Computed values

Calculations on the reaction of [Pt(OH)4(H2O)2] with C2H7NO in water to give [Pt(C2H6NO)(OH)3(H2O)] and 2 H2O (ligand, in any protonation state: ethanolamine) with r²SCAN-D4/SMD//B3LYP-D4 with no outer waters (remark: not checked against measurements, and ωB97M-V/SMD's mean absolute error on binding constants is 9.3 log units) yield a log10 of the equilibrium constant at 25 °C of 16.6.

Calculations on the reaction SiH3Cl* → SiH2Cl* + H* on Ni/Si-terminated NiSi(111) precovered with 1.9 (Cp) per nm² (1.54 nm² cell) with r²SCAN+rVV10//rev-vdW-DF2 (remark: the same calculation in rev-vdW-DF2 missed its lab check on clean surfaces' barriers; the surface itself rearranges) yield a reverse activation barrier from the separately adsorbed products of 1.37 eV and an energy of the transition state relative to the gas-phase reactant of -0.48 eV.

With LAK on r²SCAN geometries, we obtain for an In atom (with a share of the trapped electrons; neighbours O at 2.11, 2.25, 2.31 and 2.43 Å; nearest metal In at 2.78 Å; 1.88 Å from the defect) at an O vacancy (charge 0; the missing O was bonded to 3 In; nearest metals In at 1.9 Å, In at 2.0 Å, In at 2.5 Å, Zn at 3.0 Å and Zn at 3.1 Å) in non-crystalline In-Zn oxide of metal composition In:Zn = 2:1 (remark: such values missed their lab check, which had only other elements; a learned potential made the glass) a quadrupole coupling C_Q of ¹¹⁵In of -276 MHz and a field-gradient asymmetry η of 0.61.

Calculations on Pca2₁ Hf0.25Zr0.75O2 with 6.25% Sc on cation sites, compensated by vacancies on 1.56% of O sites (stress-free, one quasi-random Zr23Hf7Sc2O63 cell, uniform polarization reversal through the tetragonal structure) with DFT (r2SCAN) (remark: the same calculation in r2SCAN+rVV10 missed its lab check; real films switch at far lower fields) yield an intrinsic coercive field from the path's steepest slope (forward) of 9.8 MV/cm and an intrinsic coercive field from the path's steepest slope (backward) of 9.0 MV/cm.

Calculations on an O vacancy holding one H (charge -1; with two electrons trapped on metals) in non-crystalline Ga-Zn oxide of metal composition Ga:Zn = 1:5 with DFT (r2SCAN) (remark: not checked against measurements; a learned potential made the glass; without the cell's charged background, about 0.2 eV higher per unit of positive charge; with the core hole its sign may differ; some sites may ionize in a larger cell; some sites aren't minima in HSE06; most sites are probably less stable than at charge +1) yield an initial-state O 1s binding-energy shift (averaged over the O within 4 Å of the defect, relative to the same atoms without it, mean over 25 sites) of -0.11 eV, an initial-state O 1s binding-energy shift (averaged over the O within 4 Å of the defect, relative to the same atoms without it, lowest of 25 sites) of -0.33 eV and an initial-state O 1s binding-energy shift (averaged over the O within 4 Å of the defect, relative to the same atoms without it, highest of 25 sites) of 0.10 eV.

Calculations on gaseous Pd(NH2)(hfac) (name: amido(hexafluoroacetylacetonato)palladium) with ωB97M-V//ωB97X-D3(BJ) yield a N 2p share of the extra electron's orbital in the relaxed anion of 52 %, a Pd 4d share of the extra electron's orbital in the relaxed anion of 34 %, a O 2p share of the extra electron's orbital in the relaxed anion of 4 %, a share of the extra electron's orbital in the relaxed anion that lies outside the free atoms' occupied shells of 5 % and a root-mean-square radius of the extra electron's orbital in the relaxed anion of 1.7 Å.

With hybrid DFT (HSE06), we obtain for the F-Hf pair (F_{O}–Hf_{Al}) in α-alumina (charge -1, spin 1/2, about C1 symmetry, nucleus: Al with 5 O at 1.81 to 2.05 Å, 2.68 Å from the atom with the most spin) a quadrupole coupling eQVzz/h of ²⁷Al of -9.96 MHz, a field-gradient asymmetry η of 0.35, a net spin on the atom (in its Voronoi cell) of 0.123 electrons, a net s spin on the atom (in its PAW sphere) of 0.024 electrons, a net p spin on the atom (in its PAW sphere) of 0.032 electrons and a net d spin on the atom (in its PAW sphere) of 0.011 electrons.

With ωB97M-V//ωB97X-D3(BJ), we obtain for the gas-phase dissociation Mo(CO)5(PMe3)⁻ (in loosely held pieces) → Mo(CO)4(PMe3)⁻ + CO (remark: not checked against measurements) a dissociation energy at 0 K of 0.46 eV.

With optB88-vdW//rev-vdW-DF2, we obtain for the reaction H2O* → OH* + H* on Rh(111) precovered with 1.9 acac per nm² (1.57 nm² cell, acac: acetylacetonate) (remark: the same calculation in rev-vdW-DF2 missed its lab check on clean surfaces' barriers) an activation barrier from the adsorbed reactant of 1.05 eV and a reverse activation barrier from the separately adsorbed products of 0.78 eV.

With HSE06 on r²SCAN geometries, we obtain for an O atom (bonded to 1 In and 2 Ga; 3.45 Å from the defect) at an O vacancy (charge +2; the missing O was bonded to 1 In and 2 Ga; nearest metals Ga at 2.0 Å, In at 2.0 Å, Ga at 3.0 Å, Ga at 3.1 Å and Ga at 3.5 Å) in amorphous In-Ga-Zn oxide (In:Ga:Zn = 2:3:1) (remark: such values missed their lab check; a learned potential made the glass) a quadrupole coupling C_Q of ¹⁷O of 5.65 MHz.

With r²SCAN+rVV10, we obtain for one NH3 molecule in borosilicate glass with an atomic ratio B:Si = 4:15 (modeled as Si30B8O72) (at one cell's bottleneck, in a ring of 7 Si and 7 O atoms, centred 1.27 Å from the nearest atom of the undisturbed glass, closest contact H to O 1.86 Å) (remark: the glass is a bond-switching model; a lower path may be missing) a length of the hop over the barrier of 2.5 Å, a largest net move of an atom of the glass in the hop over the barrier of 1.3 Å, a barrier of that single hop from its shallower side (at coarser settings) of 0.28 eV and a barrier of that single hop from its deeper side (at coarser settings) of 0.30 eV.

With r²SCAN on HSE06 geometries, we obtain for Ga on Si's site next to Te on Si's site in diamond cubic Si [Fd-3m] (charge 0, spin 1/2, about C3v symmetry, nucleus: Si with 4 Si at 2.35 to 2.36 Å, 5.77 Å from the atom with the most spin, mean of 6 alike) (remark: the cell is far too small for this state; sensitive to the k-mesh) a net spin on the atom (in its Voronoi cell) of 0.007 electrons.

With RPBE ΔSCF on r²SCAN+rVV10 geometries, we obtain for a surface Ru atom (bonded to 9 Ru, and to F of the adsorbate; 1.2 Å below the adsorbate-free surface's top heavy atom; one of 2 alike) beside intact adsorbed TiF4 on Ru(0001), with a quarter layer of O in hcp hollows (2×2) (coverage 0.99 per nm²) (remark: its lab check passed, but had no case like this; a bond of the surface opens) a core-level Ru 3d5/2 binding energy (from the Fermi level, calibrated to one measured line) of 279.78 eV and a core-level Ru 3d5/2 binding-energy shift (relative to the substrate's own line) of -0.21 eV.

With r²SCAN+rVV10, we obtain for the reaction Nb-O + NH3 → Nb-NH2 + H-O of one molecule with one Nb-O bond in Nb2O5 (amorphous) (at one 1.86 Å bond picked for a low product, with the attacked Nb bonded to 5 O, and the leaving O to 2 Nb at an angle of 110° to the bond, in the product) (remark: a learned potential made the glass; other bonds change too; the attacked bond doesn't fully break) a distance from the attacked Nb to the leaving O of 2.10 Å, a distance from the attacked Nb to the molecule's N of 2.15 Å, a distance from the molecule's N to the transferred H of 3.52 Å and a distance from the leaving O to the transferred H of 0.97 Å.

With hybrid DFT (HSE06), we obtain for Ca on Al's site next to interstitial H in wurtzite AlN [P63mc] (in its lowest form at each charge) (remark: not checked against measurements) a relaxation volume (charge +1, Fermi level at the valence band top) of 13.9 Å³, a relaxation volume (charge +1, Fermi level at the conduction band bottom) of 20.9 Å³, a slope of the formation energy with tensile biaxial strain in the (001) plane (charge +1, Fermi level at the valence band top) of -201 meV/%, a slope of the formation energy with tensile strain under uniaxial stress along [100] (charge +1, Fermi level at the valence band top, minimum over orientations) of -72 meV/% and a slope of the formation energy with tensile strain under uniaxial stress along [100] (charge +1, Fermi level at the valence band top, maximum over orientations) of -71 meV/%.

Calculations on silver (100) surface, bare before adsorption, with 24.1 × 10¹⁴ O atoms/cm² adsorbed (1.33 nm² cell) with rev-vdW-DF2//r²SCAN+rVV10 (remark: a rebuilt layer, which a real surface needn't reach; r2SCAN+rVV10 missed its lab check on level shifts; the slab may be too thin) yield a work function of 5.62 eV and a change in work function from the unmodified surface of 1.09 eV.

Calculations on the transition state for gas-phase ligand exchange between RuF5 and Al(C2H5)3 to give Ru(C2H5)F4 and Al(C2H5)2F (quartet path) with ωB97X-D3(BJ) (remark: spin-contaminated) yield a Al-F distance (forming bond) of 1.78 Å and a Al-F Mayer bond order (forming bond) of 0.61.

With HSE06 ΔSCF, we obtain for a Ga atom (bonded to 3 N at 1.91 to 2.00 Å and 1 O at 1.94 Å; bonded to the added O; 1.2 Å into the Al0.25Ga0.75N from the interface at the N face (000-1) of Al0.25Ga0.75N) at an N dangling bond (backed by two Al and one Ga) with O in place of the N (charge 0; 1.0 Å into the Al0.25Ga0.75N from the interface at the N face (000-1) of Al0.25Ga0.75N) in a stack of SiO2/Al0.25Ga0.75N structure with polar interfaces (remark: atoms' shifts narrowly missed their lab check; one small model of the interface) a core-level Ga 2p binding-energy shift (relative to the same atom without the defect) of 0.37 eV.

With PBEsol (partly with r²SCAN force constants) + T-matrix, we obtain for substitutional Sb on the P site in zinc-blende gallium phosphide (neutral) (remark: not checked against measurements) a lowest resonant phonon-scattering frequency (sharp or broad, from the scattering phase shifts) of 2.1 THz.

With r²SCAN+rVV10//rev-vdW-DF2, we obtain for the reaction Ir(cod)(Cp)* → Ir(Cp)* + cod* on Ir(211) precovered with 7.7 O per nm² (1.82 nm² cell, cod: 1,5-cyclooctadiene) (remark: the same calculation in rev-vdW-DF2 missed its lab check on clean surfaces' barriers; any barrier to entering the layer is left out) an energy of the transition state relative to the gas-phase reactant of -0.71 eV.

Calculations on heavily doped GaP (F-43m) with 3.12% substitution of P by Ge ([Ge] = 7.7×10²⁰ cm⁻³) (periodic array of neutral dopants, at the undoped r2SCAN lattice, no spin-orbit coupling) with DFT (r2SCAN) (remark: not checked against measurements) yield an energy of the conduction valley at L relative to the band edge (undoped host) of 0.184 eV, a change on doping in the energy of the conduction valley at L relative to the band edge of 0.000 eV, an energy of the conduction valley at Γ relative to the band edge (undoped host) of 0.486 eV and a change on doping in the energy of the conduction valley at Γ relative to the band edge of 0.073 eV.

With ωB97M-V//ωB97X-D3(BJ), we obtain for the gas-phase protolysis Pt(MeCp)(CH3)2(OH) + H2O → Pt(MeCp)(CH3)(OH)2 + CH4 (remark: this method missed its lab check on activation energies) an activation enthalpy at 298 K (from separated reactants, singlet path) of 170.3 kJ/mol.

With DFT (r2SCAN), we obtain for Ge:Zn (Fd-3m, [Zn] = 3.4×10²⁰ cm⁻³, 0.781% of Ge sites) (periodic array of neutral dopants, at the undoped r2SCAN lattice, no spin-orbit coupling, conduction band edge taken at L) (remark: the same calculation in HSE06 missed its lab check; the band edge that is followed isn't the host's outermost in this method) a computed change in the band gap on doping (between the host-like band edges) of -0.086 eV.

Calculations on Mo on In's site next to N on O's site in bixbyite In2O3 [Ia-3] (charge +1, spin 1/2, on the In site with 6 O at a mean 2.19 Å, about C1 symmetry, nucleus: N with 1 Mo at 1.76 Å and 3 In at 2.25 to 2.46 Å, part of the defect, 1.76 Å from the atom with the most spin) with r²SCAN on HSE06 geometries (remark: in a test radical the isotropic part was over 25% off the all-electron value) yield an isotropic ¹⁴N hyperfine coupling a of -6.51 MHz and an axial ¹⁴N hyperfine coupling b (A∥ = a + 2b) of 1.85 MHz.